Simulation summary

DFT (r2SCAN) predicts that an In atom (bonded to 6 O; 3.50 Å from the defect) at an O vacancy holding two H (charge +2; as one H on metal and a hydroxyl; the missing O was bonded to 1 In and 2 Ga; nearest metals Ga at 1.9 Å, Ga at 2.2 Å, In at 2.8 Å, In at 3.4 Å and In at 3.5 Å) in In-Ga-Zn oxide (amorphous, 3:1:1 metal atomic ratio) (remark: not checked against measurements; a learned potential made the glass; without the cell's charged background, about 0.2 eV higher per unit of positive charge; with the core hole its sign may differ) has an initial-state In 1s binding-energy shift (relative to its element's mean in the defect-free film) of -0.33 eV and an initial-state In 1s binding-energy shift (relative to the same atom without the defect) of 0.12 eV.

DFT (r2SCAN) predicts that an In atom (bonded to 6 O; 3.43 Å from the defect) at an O vacancy holding one H (charge +1; as H on metal; the missing O was bonded to 1 In and 2 Ga; nearest metals Ga at 1.7 Å, Ga at 2.2 Å, In at 2.3 Å, In at 3.0 Å and Zn at 3.4 Å) in In-Ga-Zn oxide (amorphous, 2:1:1 metal atomic ratio) (remark: not checked against measurements; a learned potential made the glass; without the cell's charged background, about 0.2 eV higher per unit of positive charge; with the core hole its sign may differ) has an initial-state In 1s binding-energy shift (relative to its element's mean in the defect-free film) of 0.11 eV and an initial-state In 1s binding-energy shift (relative to the same atom without the defect) of 0.10 eV.

DFT (r2SCAN) predicts that an In atom (bonded to 6 O; 3.08 Å from the defect) at an O vacancy (charge +2; the missing O was bonded to 4 In; nearest metals In at 2.4 Å, In at 2.4 Å, In at 2.4 Å, In at 2.5 Å and In at 3.1 Å) in In2O3 in the amorphous state (remark: not checked against measurements; a learned potential made the glass; without the cell's charged background, about 0.2 eV higher per unit of positive charge; with the core hole its sign may differ) has an initial-state In 1s binding-energy shift (relative to its element's mean in the defect-free film) of -0.06 eV and an initial-state In 1s binding-energy shift (relative to the same atom without the defect) of 0.05 eV.

DFT (r2SCAN) gives an In atom (bonded to 6 O; 3.20 Å from the defect) at an O vacancy with one H 4.0 Å away (charge +1; as H on metal; the missing O was bonded to 1 In and 2 Zn; the metals nearest to the vacant site are Zn at 1.8 Å, In at 2.2 Å, Zn at 2.3 Å, In at 2.8 Å and Ga at 3.1 Å) in a-InGaZnO4 (cooling rate 270 K/ps) (remark: not checked against measurements; a learned potential made the glass; includes a lasting rearrangement of the glass; without the cell's charged background, about 0.2 eV higher per unit of positive charge; with the core hole its sign may differ) an initial-state In 1s binding-energy shift (relative to its element's mean in the defect-free film) of 0.40 eV and an initial-state In 1s binding-energy shift (relative to the same atom without the defect) of 0.27 eV.

DFT (r2SCAN) gives an In atom (neighbours O at 2.05, 2.07, 2.13, 2.16 and 2.17 Å; nearest metal Ga at 3.07 Å) in In-Ga-Zn oxide (amorphous, 1:3:6 metal atomic ratio) (melt-quench model no. 8, without defects) (remark: not checked against measurements; a learned potential made the glass) an initial-state In 1s binding-energy shift (relative to its element's mean in the defect-free film) of -0.31 eV.

DFT (r2SCAN) gives an In atom (neighbours O at 2.14, 2.17, 2.17, 2.22 and 2.38 Å; H at 1.89 Å; nearest metal Ga at 3.13 Å; 1.89 Å from the defect) at interstitial H (charge -1; as H on metal; nearest metals In at 1.9 Å, In at 2.3 Å, Ga at 3.0 Å, Ga at 3.1 Å and In at 3.2 Å) in amorphous oxide of In and Ga in the atomic ratio 2:1 (remark: not checked against measurements; a learned potential made the glass; usually not the lowest form at this charge; without the cell's charged background, about 0.2 eV higher per unit of positive charge; with the core hole its sign may differ) an initial-state In 1s binding-energy shift (relative to its element's mean in the defect-free film) of -0.31 eV and an initial-state In 1s binding-energy shift (relative to the same atom without the defect) of -0.27 eV.

DFT (r2SCAN) gives an In atom (bonded to 5 O; 3.99 Å from the defect) at an O vacancy (charge +2; the missing O was bonded to 2 In and 2 Zn; nearest metals Zn at 1.8 Å, In at 2.6 Å, Zn at 2.6 Å, In at 2.7 Å and In at 3.4 Å) in In-Ga-Zn oxide (amorphous, 2:1:3 metal atomic ratio) (remark: not checked against measurements; a learned potential made the glass; includes a lasting rearrangement of the glass; without the cell's charged background, about 0.2 eV higher per unit of positive charge; with the core hole its sign may differ) an initial-state In 1s binding-energy shift (relative to its element's mean in the defect-free film) of -0.27 eV and an initial-state In 1s binding-energy shift (relative to the same atom without the defect) of -0.27 eV.

DFT (r2SCAN) predicts that an In atom (bonded to 5 O; to 6 O without the defect; 3.69 Å from the defect) at interstitial H (charge -1; as H on metal; nearest metals In at 1.7 Å, In at 1.8 Å, In at 2.7 Å, Zn at 3.4 Å and Zn at 3.6 Å) in amorphous oxide of In and Zn in the atomic ratio 5:1 (remark: not checked against measurements; a learned potential made the glass; usually not the lowest form at this charge; without the cell's charged background, about 0.2 eV higher per unit of positive charge; with the core hole its sign may differ) has an initial-state In 1s binding-energy shift (relative to its element's mean in the defect-free film) of -0.16 eV and an initial-state In 1s binding-energy shift (relative to the same atom without the defect) of -0.02 eV.

DFT (r2SCAN) predicts that an In atom (bonded to 5 O; 3.14 Å from the defect) at an O vacancy (charge +2; the missing O was bonded to 3 In; nearest metals In at 2.3 Å, In at 2.5 Å, In at 2.8 Å, In at 3.0 Å and In at 3.1 Å) in In-Ga-Zn oxide (amorphous, 4:1:1 metal atomic ratio) (remark: not checked against measurements; a learned potential made the glass; without the cell's charged background, about 0.2 eV higher per unit of positive charge; with the core hole its sign may differ) has an initial-state In 1s binding-energy shift (relative to its element's mean in the defect-free film) of 0.10 eV and an initial-state In 1s binding-energy shift (relative to the same atom without the defect) of 0.29 eV.

DFT (r2SCAN) predicts that an In atom (bonded to 6 O; 3.59 Å from the defect) at interstitial H (charge -1; as a hydroxyl; nearest metals Ga at 2.4 Å, In at 2.6 Å, Ga at 2.7 Å, Ga at 2.8 Å and Ga at 3.1 Å) in amorphous oxide of In and Ga in the atomic ratio 1:2 (remark: not checked against measurements; a learned potential made the glass; metals trap two of the electrons, and in HSE06 such forms are almost never as stable as charge +1; includes a lasting rearrangement of the glass; without the cell's charged background, about 0.2 eV higher per unit of positive charge; with the core hole its sign may differ) has an initial-state In 1s binding-energy shift (relative to its element's mean in the defect-free film) of -0.46 eV and an initial-state In 1s binding-energy shift (relative to the same atom without the defect) of 0.04 eV.

DFT (r2SCAN) predicts that an In atom (neighbours O at 2.02, 2.28, 2.31, 2.35 and 2.55 Å; H at 1.72 Å; nearest metal In at 3.27 Å; 1.72 Å from the defect) at an O vacancy holding one H (charge -1; as H on metal; the missing O was bonded to 3 In and 1 Ga; nearest metals Ga at 1.7 Å, In at 1.9 Å, In at 2.4 Å, In at 2.5 Å and In at 3.6 Å) in amorphous oxide of In and Ga in the atomic ratio 3:1 (remark: not checked against measurements; a learned potential made the glass; it may ionize in a larger cell; metals trap two of the electrons, and in HSE06 such forms are almost never as stable as charge +1; without the cell's charged background, about 0.2 eV higher per unit of positive charge; with the core hole its sign may differ) has an initial-state In 1s binding-energy shift (relative to its element's mean in the defect-free film) of 0.28 eV and an initial-state In 1s binding-energy shift (relative to the same atom without the defect) of 0.01 eV.

DFT (r2SCAN) gives an In atom (bonded to 6 O; 3.92 Å from the defect) at an O vacancy with one H 2.4 Å away (charge -1; as H on metal; the missing O was bonded to 2 In, 1 Ga and 1 Zn; the metals nearest to the vacant site are In at 1.5 Å, In at 1.8 Å, Zn at 2.6 Å, Ga at 2.9 Å and Zn at 3.7 Å) in In-Ga-Zn oxide (amorphous, 5:1:3 metal atomic ratio) (remark: not checked against measurements; a learned potential made the glass; it may ionize in a larger cell; metals trap two of the electrons, and in HSE06 such forms are almost never as stable as charge +1; without the cell's charged background, about 0.2 eV higher per unit of positive charge; with the core hole its sign may differ) an initial-state In 1s binding-energy shift (relative to its element's mean in the defect-free film) of -0.27 eV and an initial-state In 1s binding-energy shift (relative to the same atom without the defect) of -0.01 eV.

DFT (r2SCAN) gives an In atom (bonded to 5 O; 3.86 Å from the defect) at an O vacancy with one H 2.4 Å away (charge -1; as H on metal; the missing O was bonded to 1 In and 2 Ga; the metals nearest to the vacant site are Ga at 1.3 Å, In at 1.9 Å, Ga at 2.2 Å, Ga at 3.6 Å and In at 3.6 Å) in amorphous oxide of In and Ga in the atomic ratio 1:1 (remark: not checked against measurements; a learned potential made the glass; metals trap two of the electrons, and in HSE06 such forms are almost never as stable as charge +1; without the cell's charged background, about 0.2 eV higher per unit of positive charge; with the core hole its sign may differ) an initial-state In 1s binding-energy shift (relative to its element's mean in the defect-free film) of -0.11 eV and an initial-state In 1s binding-energy shift (relative to the same atom without the defect) of 0.09 eV.

DFT (r2SCAN) predicts that an In atom (bonded to 6 O; 3.49 Å from the defect) at an O vacancy holding two H (charge +2; as one H on metal and a hydroxyl; the missing O was bonded to 2 In and 1 Ga; nearest metals Ga at 1.8 Å, In at 2.0 Å, In at 2.3 Å, In at 3.2 Å and In at 3.5 Å) in In-Ga-Zn oxide (amorphous, 10:1:1 metal atomic ratio) (remark: not checked against measurements; a learned potential made the glass; without the cell's charged background, about 0.2 eV higher per unit of positive charge; with the core hole its sign may differ) has an initial-state In 1s binding-energy shift (relative to its element's mean in the defect-free film) of 0.12 eV and an initial-state In 1s binding-energy shift (relative to the same atom without the defect) of -0.04 eV.

DFT (r2SCAN) gives an In atom (bonded to 6 O; 2.70 Å from the defect) at an O vacancy holding two H (charge +2; as one H on metal and a hydroxyl; the missing O was bonded to 4 Zn; nearest metals Zn at 1.9 Å, Zn at 1.9 Å, Zn at 2.0 Å, Zn at 2.0 Å and Ga at 3.6 Å) in amorphous In-Ga-Zn oxide (In:Ga:Zn = 5:1:6) (remark: not checked against measurements; a learned potential made the glass; without the cell's charged background, about 0.2 eV higher per unit of positive charge; with the core hole its sign may differ) an initial-state In 1s binding-energy shift (relative to its element's mean in the defect-free film) of 0.51 eV and an initial-state In 1s binding-energy shift (relative to the same atom without the defect) of 0.17 eV.

DFT (r2SCAN) gives an In atom (bonded to 5 O; 3.35 Å from the defect) at an O vacancy (charge +2; the missing O was bonded to 1 In and 2 Zn; nearest metals Zn at 2.1 Å, Zn at 2.1 Å, In at 2.5 Å, In at 3.4 Å and Zn at 3.5 Å) in amorphous In-Zn oxide (In:Zn = 1:1) (remark: not checked against measurements; a learned potential made the glass; without the cell's charged background, about 0.2 eV higher per unit of positive charge; with the core hole its sign may differ) an initial-state In 1s binding-energy shift (relative to its element's mean in the defect-free film) of 0.11 eV and an initial-state In 1s binding-energy shift (relative to the same atom without the defect) of 0.08 eV.

DFT (r2SCAN) predicts that an In atom (bonded to 5 O and 1 H; to 5 O without the defect; 1.97 Å from the defect) at interstitial H (charge -1; as H on metal; nearest metals Zn at 1.7 Å, In at 2.0 Å, In at 2.8 Å, Zn at 3.1 Å and Ga at 3.4 Å) in In-Ga-Zn oxide (amorphous, 1:1:2 metal atomic ratio) (remark: not checked against measurements; a learned potential made the glass; usually not the lowest form at this charge; without the cell's charged background, about 0.2 eV higher per unit of positive charge; with the core hole its sign may differ) has an initial-state In 1s binding-energy shift (relative to its element's mean in the defect-free film) of -0.30 eV and an initial-state In 1s binding-energy shift (relative to the same atom without the defect) of -0.25 eV.

DFT (r2SCAN) gives an In atom (bonded to 4 O and 1 H; to 5 O without the defect; 1.83 Å from the defect) at an O vacancy holding one H (charge +1; as H on metal; the missing O was bonded to 1 In and 3 Zn; nearest metals In at 1.8 Å, Zn at 2.1 Å, Zn at 2.2 Å, Zn at 2.2 Å and In at 3.3 Å) in amorphous oxide of In and Zn in the atomic ratio 1:3 (remark: not checked against measurements; a learned potential made the glass; without the cell's charged background, about 0.2 eV higher per unit of positive charge; with the core hole its sign may differ) an initial-state In 1s binding-energy shift (relative to its element's mean in the defect-free film) of 0.06 eV and an initial-state In 1s binding-energy shift (relative to the same atom without the defect) of 0.60 eV.

DFT (r2SCAN) gives an In atom (bonded to 6 O; 2.38 Å from the defect) at an O vacancy (charge +2; the missing O was bonded to 3 In and 1 Ga; nearest metals In at 2.4 Å, In at 2.5 Å, In at 2.5 Å, Ga at 2.5 Å and Ga at 3.2 Å) in In-Ga-Zn oxide (amorphous, 1:4:1 metal atomic ratio) (remark: not checked against measurements; a learned potential made the glass; includes a lasting rearrangement of the glass; without the cell's charged background, about 0.2 eV higher per unit of positive charge; with the core hole its sign may differ) an initial-state In 1s binding-energy shift (relative to its element's mean in the defect-free film) of -0.18 eV and an initial-state In 1s binding-energy shift (relative to the same atom without the defect) of 0.12 eV.

DFT (r2SCAN) predicts that an In atom (with a share of the trapped electrons; neighbours O at 2.16, 2.25, 2.28 and 2.31 Å; nearest metal Zn at 3.08 Å; 3.91 Å from the defect) at interstitial H (charge -1; as a hydroxyl; nearest metals In at 2.6 Å, In at 2.7 Å, Ga at 2.7 Å, In at 2.8 Å and In at 3.0 Å) in amorphous In-Ga-Zn oxide (In:Ga:Zn = 2:1:2) (remark: not checked against measurements; a learned potential made the glass; it may ionize in a larger cell; metals trap two of the electrons, and in HSE06 such forms are almost never as stable as charge +1; includes a lasting rearrangement of the glass; without the cell's charged background, about 0.2 eV higher per unit of positive charge; with the core hole its sign may differ) has an initial-state In 1s binding-energy shift (relative to its element's mean in the defect-free film) of 0.40 eV and an initial-state In 1s binding-energy shift (relative to the same atom without the defect) of -0.16 eV.

DFT (r2SCAN) gives an In atom (bonded to 5 O; 2.56 Å from the defect) at an O vacancy (charge 0; the missing O was bonded to 2 In, 1 Ga and 1 Zn; nearest metals Ga at 1.5 Å, In at 2.1 Å, In at 2.6 Å, Zn at 2.9 Å and Zn at 3.0 Å) in In-Ga-Zn oxide (amorphous, 3:2:1 metal atomic ratio) (remark: not checked against measurements; a learned potential made the glass; with the core hole its sign may differ) an initial-state In 1s binding-energy shift (relative to its element's mean in the defect-free film) of 0.31 eV and an initial-state In 1s binding-energy shift (relative to the same atom without the defect) of 0.37 eV.

DFT (r2SCAN) gives an In atom (bonded to 5 O; to 6 O without the defect; 2.48 Å from the defect) at an O vacancy (charge +2; the missing O was bonded to 2 In, 1 Ga and 1 Zn; nearest metals In at 2.3 Å, In at 2.5 Å, Ga at 2.5 Å, Zn at 2.5 Å and In at 3.3 Å) in amorphous In-Ga-Zn oxide (In:Ga:Zn = 1:2:1) (remark: not checked against measurements; a learned potential made the glass; without the cell's charged background, about 0.2 eV higher per unit of positive charge; with the core hole its sign may differ) an initial-state In 1s binding-energy shift (relative to its element's mean in the defect-free film) of 0.34 eV and an initial-state In 1s binding-energy shift (relative to the same atom without the defect) of 0.62 eV.

DFT (r2SCAN) predicts that an In atom (bonded to 6 O; 2.81 Å from the defect) at an O vacancy holding two H (charge 0; as two H on metals; the missing O was bonded to 4 In; nearest metals In at 1.9 Å, In at 2.1 Å, In at 2.4 Å, In at 2.6 Å and In at 3.4 Å) in amorphous oxide of In and Zn in the atomic ratio 2:1 (remark: not checked against measurements; a learned potential made the glass; with the core hole its sign may differ) has an initial-state In 1s binding-energy shift (relative to its element's mean in the defect-free film) of 0.04 eV and an initial-state In 1s binding-energy shift (relative to the same atom without the defect) of 0.11 eV.

DFT (r2SCAN) gives an In atom (neighbours O at 2.04, 2.07, 2.11 and 2.21 Å; H at 1.85 Å; nearest metal Ga at 3.16 Å; 1.85 Å from the defect) at an O vacancy holding two H (charge 0; as two H on metals; the missing O was bonded to 1 In and 2 Ga; nearest metals Ga at 2.0 Å, In at 2.1 Å, Ga at 2.5 Å, In at 3.0 Å and Ga at 3.4 Å) in In-Ga-Zn oxide (amorphous, 2:3:1 metal atomic ratio) (remark: not checked against measurements; a learned potential made the glass; with the core hole its sign may differ) an initial-state In 1s binding-energy shift (relative to its element's mean in the defect-free film) of -0.09 eV and an initial-state In 1s binding-energy shift (relative to the same atom without the defect) of -0.31 eV.